DFT results

optB88-vdW//rev-vdW-DF2 run on Ti(CH₂)(ads) on Al₃Ti(110) with Al termination (remark: the same calculation in rev-vdW-DF2 missed its lab check; the program warned about an electronic state) finished: formation energy (against Ti(s), CH4(g) and H2(g)) = 1.00 eV
rev-vdW-DF2 run on cyclic CCCH₂CH₂CCHCH₂CH adsorbed on the Rh(211) surface finished: net Bader charge on the adsorbate = -0.52 e, work function change on adsorption (one adsorbate per 1.07 nm²) = -0.77 eV, highest harmonic wavenumber of the adsorbate = 3023 cm-1
ωB97M-V//r2SCAN+rVV10 run on amorphous SiO2 with 4.1 OH per nm², reaction [C4H9O3P]H* + HfCp2Me2 → [C4H9O3P]Hf(C5H5)2Me* + CH4 (HfCp2Me2 = bis(cyclopentadienyl)dimethylhafnium) at a full inhibitor layer of butylphosphonic acid (bound by BuPO3H2 + OH* → PC4H10O3* + H2O; 3.4 per nm²), less one molecule per cell,, 1.45 nm² cell (remark: not checked against measurements; one patch of a glass that a learned potential made; the slab has a lower form) finished: transition-state energy (relative to the separated reactants) = -0.28 eV, activation barrier (from the adsorbed state) = 0.64 eV, reaction energy (from the separated reactants to the adsorbed products) = -3.06 eV, reaction energy (from the separated reactants to the separated products) = -2.74 eV
ωB97X-D3(BJ) run on reactant complex of the gas-phase abstraction TiCpCl3 + SiH3 → TiCpCl2 + SiH3Cl, doublet state finished: Ti-Cl distance (bond that the reaction breaks) = 2.21 Å, Ti-Cl Mayer bond order (bond that the reaction breaks) = 1.09, Si-Cl distance (bond that the reaction forms) = 3.42 Å, Si-Cl Mayer bond order (bond that the reaction forms) = 0.03
PBEsol run on ZrSi₂ [Cmcm, No. 63], Zr randomly substituted for Si, 2.9 defects per 100 lattice sites, i.e. 4% of the Si sublattice (remark: many defects may have changed form on relaxing) finished: typical distance from Zr to the nearest Zr = 3.45 Å, typical distance from Zr to the nearest Si = 2.69 Å, typical distance from Si to the nearest Si = 2.46 Å
HSE06 run on Al₇GaN₈ [Cm, No. 8], magnesium in an interstitial position, chemically ordered alloy finished: distance from the Mg atom to its nearest neighbour, N (charge +2) = 2.01 Å, distance from the Mg atom to its nearest neighbour, N (charge 0) = 2.07 Å
LAK with a full core hole on r2SCAN geometries run on amorphous In-Ga-O with In:Ga = 3:1, O atom (neighbours Ga at 1.86 Å (which has 4 O), Ga at 1.92 Å (5 O), In at 2.14 Å (6 O)), defect-free quenched configuration #2, spectral broadening 1 eV, measured ZnO peak used as the energy calibration standard (remark: such values missed their lab check; a learned potential made the glass) finished: onset of the O K-edge absorption (where the cross-section reaches 0.25 Mb) = 531.74 eV, centroid of the O K-edge absorption (over 528 to 548 eV) = 539.20 eV, peak energy of the O K-edge absorption (1st of 5 peaks) = 533.3 eV, peak energy of the O K-edge absorption (2nd of 5 peaks) = 539.3 eV, peak energy of the O K-edge absorption (3rd of 5 peaks) = 541.6 eV, peak energy of the O K-edge absorption (4th of 5 peaks) = 544.3 eV
ωB97M-V//ωB97X-D3(BJ) run on SiCl₃⁻ + SH channel of dissociative attachment to SiCl₃(SH) in the gas phase (remark: not checked against measurements) finished: thermochemical threshold energy at 0 K = 0.84 eV
rev-vdW-DF2 run on CH3CH2CH adsorbed on Mo(110) finished: shortest bond from adsorbate C to surface Mo = 2.18 Å, shortest bond from adsorbate H to surface Mo = 1.99 Å, longest C-H bond length within the adsorbate = 1.16 Å, longest C-C bond length within the adsorbate = 1.53 Å
r2SCAN+rVV10//rev-vdW-DF2 run on H₂ adsorbed on the Cl-precovered Al-terminated θ-CuAl₂(001) surface (9.6 Cl atoms/nm²), surface cell area 1.46 nm² (remark: the same calculation in rev-vdW-DF2 missed its lab check on clean surfaces; the surface itself rearranges; the layer has a lower arrangement that the search missed; may include a further rebuilding of the surface) finished: adsorption energy (negative if bound) = -0.08 eV, change in adsorption energy from the clean surface (positive if weaker) = -0.04 eV
ωB97X-D3(BJ) run on gaseous LaI3⁻, doublet, anion of: lanthanum triiodide finished: zero-point energy = 0.036 eV
transition-state theory with Eckart tunneling on ωB97M-V//ωB97X-D3(BJ) run on reaction of IrF₆ with N₂H₄ to form Ir(NH₂NH)F₅ and HF in the gas phase (remark: this method missed its lab check on rates; in ωB97M-V at 300 °C it's limited by collisions, so only an upper bound; spin-contaminated; one step's saddle wasn't found in DFT; needs a change of spin, so may be far slower; overstated, as the saddle lies below the reactants; strong spin-orbit coupling is left out) finished: log10 of the rate constant in cm³ molecule⁻¹ s⁻¹ (100 °C, doublet path, high-pressure limit) = -9.4, log10 of the rate constant in cm³ molecule⁻¹ s⁻¹ (200 °C, doublet path, high-pressure limit) = -9.3, log10 of the rate constant in cm³ molecule⁻¹ s⁻¹ (300 °C, doublet path, high-pressure limit) = -9.3, log10 of the rate constant in cm³ molecule⁻¹ s⁻¹ (400 °C, doublet path, high-pressure limit) = -9.3
r2SCAN run on a-InGaZnO (In:Ga:Zn = 1:1:4), Zn atom (bonded to 5 O; to 6 O without the defect; 2.62 Å from the defect) at an O vacancy holding one H (charge -1; as H on metal; the missing O was bonded to 1 In and 3 Zn; nearest metals Ga at 1.5 Å, In at 1.8 Å, Zn at 2.5 Å, Zn at 2.6 Å and Zn at 3.3 Å) (remark: such values missed their lab check; a learned potential made the glass; metals trap two of the electrons, and in HSE06 such forms are almost never as stable as charge +1) finished: quadrupole coupling C_Q of ⁶⁷Zn = 19.4 MHz, field-gradient asymmetry η = 0.89
PBEsol on rescaled r2SCAN geometries run on AuAl2 [Fm-3m], N trapped at a vacancy of Au, N next to 4 Al (remark: not checked against measurements) finished: binding energy of interstitial N to the vacancy (positive if they attract, without zero-point energy) = 2.21 eV, binding energy of interstitial N to the vacancy (positive if they attract, with zero-point energy from r2SCAN) = 2.21 eV
LAK on r2SCAN geometries run on a-InGaZnO (In:Ga:Zn = 1:3:2), O atom (bonded to 1 In, 1 Ga and 1 Zn; 2.57 Å from the defect) at an O vacancy holding one H (charge +1; as H on metal; the missing O was bonded to 1 In, 1 Ga and 2 Zn; nearest metals Ga at 1.8 Å, Zn at 1.9 Å, In at 2.4 Å, Zn at 2.6 Å and Ga at 3.6 Å) (remark: such values missed their lab check; a learned potential made the glass) finished: quadrupole coupling C_Q of ¹⁷O = 5.32 MHz
LDA run on Hf₀.₅Zr₀.₅O₂ in the tetragonal P42/nmc phase, -3% biaxial strain relative to the polar phase's (101) plane, lowest-energy orientation for this phase, one Hf₁₆Zr₁₆O₆₄ SQS cell (remark: not checked against measurements) finished: shortest edge of the pseudocubic cell = 4.847 Å, middle edge of the pseudocubic cell = 5.050 Å, longest edge of the pseudocubic cell = 5.130 Å
transition-state theory on r2SCAN+rVV10 run on amorphous HfO₂ film surface with an areal OH density of 6.7/nm², MoF6 adsorbed, at a gas pressure of 10 Pa, in a 1.19 nm² simulation cell (remark: not checked against measurements; includes a rearrangement of the surface; one patch of a glass that a learned potential made) finished: log10 of the equilibrium fractional coverage by the intact molecule, ignoring reactions (250 °C) = 0.0
r2SCAN ΔSCF on r2SCAN+rVV10 geometries run on bare (0001)-oriented cobalt surface, Ga atom (in CH3Ga; bonded to C, and to 3 Co of the surface) of reacted GaMe3 (split into CH3Ga (on Co) and 2 × CH3 (on Co)), surface coverage 1.19 nm⁻² (remark: its lab check passed, but had no case like this; its calibration, in a metal, may not carry over; other products may be lower) finished: core-level Ga 2p3/2 binding energy (from the Fermi level, calibrated to one measured line) = 1116.37 eV
PBEsol run on 3.12 cat.% Si-doped tetragonal ZrO₂ (P42/nmc) with 3.12% uncompensated O vacancies per O site, fully relaxed, single Zr₃₁SiO₆₂ SQS (remark: not checked against measurements) finished: shortest edge of the pseudocubic cell = 5.059 Å, middle edge of the pseudocubic cell = 5.060 Å, longest edge of the pseudocubic cell = 5.142 Å
r2SCAN-D4//ωB97X-D3(BJ) run on the gas-phase dissociation Zr(SiMe3)Cl3 → ZrCl3 + SiMe3 (remark: not checked against measurements) finished: bond dissociation energy at 0 K = 2.26 eV
r2SCAN+rVV10 run on bare (110)-oriented tantalum surface, O atom (in OH; bonded to H, and to 3 Ta of the surface) of reacted H2O (split into OH (on Ta) and H (on Ta)), surface coverage 0.81 nm⁻² (remark: other products may be lower) finished: bond length O-H = 0.96 Å, shortest bond length O-Ta (to the surface) = 2.18 Å, longest bond length O-Ta (to the surface) = 2.23 Å, height above the adsorbate-free surface's top heavy atom = 1.3 Å
PBE0-D3(BJ)//ωB97X-D3(BJ) run on the gas-phase abstraction TaI5 + SiCl3 → TaI4 + SiCl3I (remark: the same calculation in ωB97M-V missed its lab check on transition metals' reaction enthalpies; strong spin-orbit coupling is left out) finished: reaction enthalpy at 298 K = -116.5 kJ/mol
PBEsol on rescaled r2SCAN geometries run on TaC [Fm3̄m, No. 225], one N atom captured by the Ta monovacancy (remark: not checked against measurements) finished: log10 of the vacancies per host atom needed to trap half of the N (100 °C) = -49.3, log10 of the vacancies per host atom needed to trap half of the N (400 °C) = -27.9, log10 of the vacancies per host atom needed to trap half of the N (800 °C) = -18.0
r2SCAN + T-matrix and Boltzmann transport run on Si, nitrogen in an interstitial position, uncharged, spin magnetic moment 1 μB (remark: this method missed its lab check; leaves out scattering by the defect's spin or reorientation) finished: lattice thermal conductivity at 300 K (1e17 defects/cm³) = 165 W/(m K), lattice thermal conductivity at 300 K (1e18 defects/cm³) = 163 W/(m K), lattice thermal conductivity at 300 K (1e19 defects/cm³) = 149 W/(m K), lattice thermal conductivity at 300 K (1e20 defects/cm³) = 100 W/(m K), lattice thermal conductivity at 300 K (1e21 defects/cm³) = 48.1 W/(m K)
HSE06 run on AlAs, germanium at the aluminum position, lowest-energy configuration for each charge state (remark: not checked against measurements) finished: change in formation energy at a hydrostatic volume change of -1.5% (charge 0) = 36 meV, change in formation energy at a hydrostatic volume change of +1.5% (charge 0) = -37 meV, change in formation energy at -2% biaxial strain in the (001) plane (charge 0) = 36 meV, change in formation energy at +2% biaxial strain in the (001) plane (charge 0) = -64 meV, change in formation energy at -1% strain under uniaxial stress along [110] (charge 0) = 8 meV, change in formation energy at +1% strain under uniaxial stress along [110] (charge 0) = -17 meV
r2SCAN ΔSCF run on a-InGaZnO (In:Ga:Zn = 2:1:1), O atom (of a hydroxyl; neighbours In at 2.27 Å (which has 6 O), In at 2.27 Å (5 O), In at 2.40 Å (5 O); H at 0.987 Å; 0.99 Å from the defect) at an O vacancy holding two H (charge +2; as one H on metal and a hydroxyl; the missing O was bonded to 3 In; nearest metals In at 1.9 Å, In at 2.1 Å, In at 2.3 Å, In at 3.1 Å and Ga at 3.3 Å) (remark: a learned potential made the glass; without the cell's charged background, about 0.2 eV higher per unit of positive charge) finished: core-level O 1s binding-energy shift (relative to its element's mean in the defect-free film) = 1.49 eV
r2SCAN run on amorphous InGaZnO4, O atom (bonded to 3 In and 1 Zn; 2.86 Å from the defect) at an O vacancy holding one H (charge +1; as H on metal; the missing O was bonded to 1 In, 1 Ga and 2 Zn; nearest metals Ga at 1.9 Å, In at 2.3 Å, Zn at 2.6 Å, Zn at 3.1 Å and In at 3.6 Å) (remark: not checked against measurements; a learned potential made the glass; includes a lasting rearrangement of the glass; without the cell's charged background, about 0.2 eV higher per unit of positive charge; with the core hole its sign may differ) finished: initial-state O 1s binding-energy shift (relative to its element's mean in the defect-free film) = -0.48 eV, initial-state O 1s binding-energy shift (relative to the same atom without the defect) = -0.08 eV
ωB97X-D3(BJ) run on gaseous ZnCl(O2CH)⁺, doublet, rearranged, cation of: chloro(formato)zinc finished: Hirshfeld charge on the Zn atom = 0.76 e, Hirshfeld charge on the Cl atom = -0.16 e, Hirshfeld spin population on the Zn atom = 0.00, Hirshfeld spin population on the Cl atom = 0.00
r2SCAN run on α-Al2O3 [R-3c], vacancy of O, charge +2, atom: O with 4 Al at 1.87 to 1.97 Å, 2.4 Å from the defect finished: Bader charge of O (ground state) = -1.68 e, change in the Bader charge of O (from the perfect crystal) = -0.01 e
r2SCAN-D4//ωB97X-D3(BJ) run on gas-phase dissociative electron attachment e⁻ + Si(OH)(OEt) → Si(OH) + OEt⁻ (remark: not checked against measurements) finished: thermochemical threshold energy at 0 K = 3.04 eV
HSE06 on r2SCAN geometries run on a-InGaZnO (In:Ga:Zn = 4:2:3), O atom (bonded to 2 In and 1 Ga at 1.90 to 2.11 Å), defect-free quenched configuration #2 (remark: such values missed their lab check; a learned potential made the glass) finished: quadrupole coupling C_Q of ¹⁷O = 6.29 MHz
r2SCAN+rVV10 run on isolated Mo adatom on Mo-doped Ru(0001) (25% substitution in the first layer) (remark: this method missed its lab check on metal adatoms; the added element's arrangement is assumed) finished: adsorption energy from the free atom (negative if bound) = -5.202 eV